1. free-standing (010) slab of polar orthorhombic (Pca21) HfO2 with 6 cation layers, polar axis c, with 2 × (O added as a peroxide) on each face per 26 Å² cell: r2SCAN+rVV10 (remark: the same calculation in HSE06 missed its lab check; the k-mesh can miss a band edge) depth of the bulk valence band maximum below the higher of the two surface vacuum levels 9.55 eV, bulk-based ionization potential (IP) of the surface with lower E_vac 8.25 eV
2. freestanding Hf0.5Zr0.5O2 membrane with (100) faces and 6 cation layers, derived from the monoclinic P21/c polymorph, Hf and Zr in alternate planes, at -3% biaxial strain, bare: r2SCAN+rVV10 (remark: the same calculation in HSE06 missed its lab check; the k-mesh can miss a band edge) mean bulk-based ionization potential (IP) of the top and bottom surfaces 7.74 eV